Calculated properties

Nb2CS MAX phase (P6_3/mmc) | r²SCAN | plasma energy ħω_p along a 5.7 eV | plasma energy along the c axis 2.8 eV
Sc4Ge2O (I4/mmm) | r²SCAN | one-dimensional rms displacement of Sc atoms at 298 K 0.090 angstrom | one-dimensional rms displacement of Ge atoms at 298 K 0.081 angstrom | one-dimensional rms displacement of O atoms at 298 K 0.111 angstrom
calcium manganese pyrophosphate (CaMnP2O7) (P-1) | HSE06 | ε_inf 2.78 | index of refraction 1.67 | birefringence Δn 0.015 | reflectivity below the band gap 0.063 | clamped-ion polarisability 11.6 Å³ per formula unit
RhBr3 (C2/m), at 300 K | r2SCAN+rVV10 | median vg of heat-carrying phonons along the κ_max direction 1.6 km s⁻¹ | median lifetime of heat-carrying phonons along the direction of highest thermal conductivity 19 ps